Computed values

| formula | case | theory | remark | result |
|---|---|---|---|---|
| amorphous In-Ga-Zn oxide (In:Ga:Zn = 1:1:4) | O atom (bonded to 1 In, 1 Ga and 1 Zn; 2.84 Å from the defect) at an O vacancy holding one H (charge +1; as H on metal; the missing O was bonded to 2 Ga and 1 Zn; nearest metals Zn at 1.9 Å, Ga at 1.9 Å, Ga at 1.9 Å, Ga at 3.2 Å and Ga at 3.4 Å) | LAK on r2SCAN geometries | such values missed their lab check; a learned potential made the glass | quadrupole coupling C_Q of ¹⁷O 4.99 MHz |
| melt-quenched amorphous InGaZnO₄ (quench rate 3 K/ps) | O atom (bonded to 1 In and 3 Zn; 3.99 Å from the defect) at interstitial H (charge +1; as a hydroxyl; nearest metals Zn at 2.3 Å, Ga at 2.4 Å, Zn at 2.4 Å, In at 2.6 Å and Zn at 2.7 Å) | r2SCAN | such values missed their lab check; a learned potential made the glass; the sign means little, as η is near 1 | quadrupole coupling C_Q of ¹⁷O 2.39 MHz; field-gradient asymmetry η 0.97 |
| amorphous In-Ga-Zn oxide (In:Ga:Zn = 1:1:2) | O atom (bonded to 1 In, 1 Ga and 1 Zn; 3.32 Å from the defect) at an O vacancy (charge +2; the missing O was bonded to 2 Ga and 1 Zn; nearest metals Ga at 2.1 Å, Zn at 2.4 Å, Zn at 3.1 Å, Ga at 3.2 Å and Zn at 3.5 Å) | LAK on r2SCAN geometries | such values missed their lab check; a learned potential made the glass | quadrupole coupling C_Q of ¹⁷O 4.68 MHz |
| amorphous multicomponent oxide with In, Ga and Zn cations in a mole ratio of 5:1:6 | O atom (neighbours Zn at 1.95 Å (which has 4 O), Zn at 1.98 Å (4 O), Zn at 1.99 Å (3 O), Zn at 2.00 Å (4 O); 2.34 Å from the defect) at an O vacancy (charge 0; the missing O was bonded to 1 In and 3 Zn; nearest metals In at 1.5 Å, Zn at 1.8 Å, Zn at 1.9 Å, Zn at 2.6 Å and Zn at 3.0 Å) | LAK on r2SCAN geometries | such values missed their lab check; a learned potential made the glass | quadrupole coupling C_Q of ¹⁷O -3.30 MHz; field-gradient asymmetry η 0.63 |
| amorphous In-Ga-Zn oxide (In:Ga:Zn = 2:1:3) | O atom (bonded to 3 In and 1 Ga; to 2 In and 1 Ga without the defect; 3.36 Å from the defect) at interstitial H (charge -1; as a hydroxyl; nearest metals Zn at 2.4 Å, Zn at 2.5 Å, In at 2.6 Å, In at 2.6 Å and In at 2.7 Å) | LAK on r2SCAN geometries | such values missed their lab check; a learned potential made the glass; metals trap two of the electrons, and in HSE06 such forms are almost never as stable as charge +1; includes a lasting rearrangement of the glass | quadrupole coupling C_Q of ¹⁷O -1.48 MHz |
| amorphous In-Ga-Zn oxide (In:Ga:Zn = 3:1:1) | O atom (bonded to 2 In, 1 Ga and 1 Zn; 2.84 Å from the defect) at interstitial H (charge -1; as H on metal; nearest metals In at 1.8 Å, Ga at 1.9 Å, In at 2.8 Å, In at 3.0 Å and In at 3.2 Å) | r2SCAN | such values missed their lab check; a learned potential made the glass; usually not the lowest form at this charge | quadrupole coupling C_Q of ¹⁷O -2.35 MHz; field-gradient asymmetry η 0.49 |
| amorphous indium gallium oxide with an atomic In:Ga ratio of 1:1 | O atom (bonded to 3 In and 1 Ga at 1.84 to 2.30 Å), pristine structure from quench run 1 | LAK on r2SCAN geometries | such values missed their lab check; a learned potential made the glass | quadrupole coupling C_Q of ¹⁷O -2.88 MHz |
| amorphous multicomponent oxide with In, Ga and Zn cations in a mole ratio of 2:1:1 | O atom (bonded to 3 In; 2.94 Å from the defect) at an O vacancy holding two H (charge +2; as one H on metal and a hydroxyl; the missing O was bonded to 3 In; nearest metals In at 1.9 Å, In at 2.1 Å, In at 2.3 Å, In at 3.1 Å and Ga at 3.3 Å) | LAK on r2SCAN geometries | such values missed their lab check; a learned potential made the glass | quadrupole coupling C_Q of ¹⁷O 5.06 MHz |
| amorphous multicomponent oxide with In, Ga and Zn cations in a mole ratio of 1:3:6 | O atom (bonded to 1 In, 2 Ga and 1 Zn; 3.17 Å from the defect) at an O vacancy holding one H (charge +1; as H on metal; the missing O was bonded to 1 Ga and 3 Zn; nearest metals Zn at 1.7 Å, Zn at 1.9 Å, Zn at 2.2 Å, Ga at 2.9 Å and Zn at 2.9 Å) | LAK on r2SCAN geometries | such values missed their lab check; a learned potential made the glass | quadrupole coupling C_Q of ¹⁷O 3.44 MHz |
| amorphous indium zinc oxide with an atomic In:Zn ratio of 1:1 | O atom (bonded to 3 In and 1 Zn; 3.48 Å from the defect) at interstitial H (charge +1; as a hydroxyl; nearest metals Zn at 2.2 Å, Zn at 2.4 Å, Zn at 2.5 Å, In at 2.6 Å and In at 2.7 Å) | r2SCAN | such values missed their lab check; a learned potential made the glass; includes a lasting rearrangement of the glass | quadrupole coupling C_Q of ¹⁷O -2.41 MHz; field-gradient asymmetry η 0.81 |
| amorphous In-Ga-Zn oxide (In:Ga:Zn = 2:1:2) | O atom (bonded to 2 In and 1 Zn at 2.02 to 2.14 Å), defect-free, quenched sample 2 | LAK on r2SCAN geometries | such values missed their lab check; a learned potential made the glass | quadrupole coupling C_Q of ¹⁷O 5.16 MHz |
| amorphous In-Ga-Zn oxide (In:Ga:Zn = 4:1:1) | O atom (bonded to 4 In; 3.11 Å from the defect) at interstitial H (charge +1; as a hydroxyl; nearest metals In at 2.4 Å, In at 2.6 Å, In at 2.7 Å, Zn at 2.7 Å and In at 3.1 Å) | r2SCAN | such values missed their lab check; a learned potential made the glass; the sign means little, as η is near 1 | quadrupole coupling C_Q of ¹⁷O 2.67 MHz; field-gradient asymmetry η 0.95 |